First-principles data

KIBr<sub>2</sub> (P6<sub>3</sub>/mmc) by SCAN → reciprocal of the direction-averaged inverse hole effective mass 1.935 m₀
Sr<sub>4</sub>SnTe<sub>5</sub> (I4/mmm) by r2SCAN+SOC → reciprocal of the direction-averaged inverse hole effective mass 0.140 m₀
CaBe<sub>5</sub>P<sub>4</sub> (P-3m1) by DFT (PBEsol) → reciprocal of the direction-averaged inverse hole effective mass 0.354 m₀
CsK<sub>2</sub>In<sub>2</sub>I<sub>5</sub> (C2/m) by r2SCAN meta-GGA → reciprocal of the direction-averaged inverse hole effective mass 1.634 m₀, G<sub>Hill</sub> 5.48 GPa, VRH-averaged elastic modulus E 14.34 GPa, maximum zone-centre vibrational frequency of the computational cell 113.1 1/cm, mixing energy relative to Cs<sub>3</sub>In<sub>2</sub>I<sub>5</sub> and K<sub>3</sub>In<sub>2</sub>I<sub>5</sub> in the C2/m structure 3.794 meV/atom, isotropic Poisson ratio (VRH) 0.308